First-principles data

gas-phase negative ion formation via e⁻ + BOI → BI⁻ + O
functional: r²SCAN-D4//ωB97X-D3(BJ)
remark: not checked against measurements
thermochemical threshold Eth(0 K): 7.83 eV